DFT results

[DFT-PBEsol] TiPt2Ag in I4/mmm: elastic stiffness constant C13 = 181.3 GPa, elastic stiffness constant C33 = 317.9 GPa, elastic stiffness constant C44 = 118.8 GPa, polarization-averaged intraband plasma energy = 4.565 eV, unscreened plasma energy in the basal plane = 4.023 eV, unscreened plasma frequency along c = 5.491 eV
[DFT-PBEsol] WC-type NbN in P-6m2, [11-20]–[1-100] shear strain: +1.5% (remark: doubtful): dimensionless electron–phonon coupling λ_el-ph = 0.101, electron mean free path (EMFP) at 300 K = 20.86 nm [experiment: unstrained NbN (phase not stated): electron–phonon coupling constant = 0.95 (femtosecond pump-probe reflectivity)]
[PET-OMat-S (machine-learned potential)] YMnRuGe2 in F222: volume per atom = 18 A^3/atom
[AM05] LiSrP in P-6m2, +1.2% biaxial strain in the (11-20) plane: calculated band gap = 0.7 eV
[r2SCAN+rVV10] ordered HfGe0.25Sn0.75 in P-43m, at the lattice parameters of Pb4GeSn3: calculated band gap = 0.3 eV
[DFT (LDA)] Rh2PtIn in P4/mmm: calculated band gap = 0.0 eV
[MACE-MPA-0 (machine-learned potential)] Sc2Y in I4/mmm: formation energy from the elements = 0.1 eV per atom
[DFT-HSE06] Cu2SnTe3 in Imm2, (010) in-plane biaxial strain of +3% (remark: doubtful): calculated band gap = 0.2 eV